DFT results

Formula, Case, Method, Remark, Result
gaseous TaH3⁺, "doublet, cation of: tantalum trihydride", ωB97X-D3(BJ), -, Ta–H distance (center to ligand) 1.730 Å; H–Ta–H angle 110 °
metathesis reaction TaI5 + SiH2Cl2 → TaHI4 + SiHCl2I in the gas phase, -, ωB97X-D3(BJ), -, r(Ta–H) for the bond formed in the first product 1.72 Å; BO_Mayer(Ta–H) of the new bond in product 1 0.93; first product's Hirshfeld charge on tantalum 0.34 e; length of the new silicon–iodine bond in the second reaction product 2.40 Å; Mayer bond order between the newly bonded Si and I atoms in the second product 1.21; Hirshfeld charge of the silicon atom in the second product 0.30 e
metathesis reaction TaF5 + Si2H6 → TaHF4 + SiH3SiH2F in the gas phase, -, ωB97X-D3(BJ), -, r(Ta–H) for the bond formed in the first product 1.75 Å; BO_Mayer(Ta–H) of the new bond in product 1 0.98; first product's Hirshfeld charge on tantalum 0.94 e; length of the new silicon–fluorine bond in the second reaction product 1.61 Å; Mayer bond order between the newly bonded Si and F atoms in the second product 1.06; reaction-site Si charge in product 2 (Hirshfeld partitioning) 0.33 e
the gas-phase ligand exchange Ta((CH3)3CN)(N(CH3)2)3 + AlH3 → TaH((CH3)3CN)(N(CH3)2)2 + AlH2(N(CH3)2), -, ωB97X-D3(BJ), -, r(Ta–H) for the bond formed in the first product 1.82 Å; BO_Mayer(Ta–H) of the new bond in product 1 0.98; first product's Hirshfeld charge on tantalum 0.59 e; length of the new aluminum–nitrogen bond in the second reaction product 1.77 Å; Mayer bond order between the newly bonded Al and N atoms in the second product 1.20; Hirshfeld charge of the aluminum atom in the second product 0.49 e
metathesis reaction TaBr5 + AlH3 → TaHBr4 + AlH2Br in the gas phase, -, ωB97X-D3(BJ), -, r(Ta–H) for the bond formed in the first product 1.72 Å; BO_Mayer(Ta–H) of the new bond in product 1 0.95; first product's Hirshfeld charge on tantalum 0.47 e; length of the new aluminum–bromine bond in the second reaction product 2.25 Å; Mayer bond order between the newly bonded Al and Br atoms in the second product 1.18; Hirshfeld charge of the aluminum atom in the second product 0.49 e
gaseous TaHF2, name: difluorohydridotantalum, ωB97X-D3(BJ), a ground state's spin is unsure, Ta–H interatomic distance 1.763 Å; Ta–F distance (center to ligand) 1.873 Å; F–Ta–F angle 142 °; fluorine–tantalum–hydrogen angle 109 °
metathesis reaction TaBr5 + SiH2Cl2 → TaHBr4 + SiHBrCl2 in the gas phase, -, ωB97X-D3(BJ), -, r(Ta–H) for the bond formed in the first product 1.72 Å; BO_Mayer(Ta–H) of the new bond in product 1 0.95; first product's Hirshfeld charge on tantalum 0.47 e; length of the new silicon–bromine bond in the second reaction product 2.19 Å; Mayer bond order between the newly bonded Si and Br atoms in the second product 1.21; Hirshfeld charge of the silicon atom in the second product 0.33 e
metathesis reaction Ta(CH3)3Cl2 + BH3 → TaH(CH3)2Cl2 + BH2CH3 in the gas phase, -, ωB97X-D3(BJ), -, r(Ta–H) for the bond formed in the first product 1.75 Å; BO_Mayer(Ta–H) of the new bond in product 1 0.98; first product's Hirshfeld charge on tantalum 0.63 e; length of the new boron–carbon bond in the second reaction product 1.56 Å; Mayer bond order between the newly bonded B and C atoms in the second product 1.16; Hirshfeld charge of the boron atom in the second product 0.18 e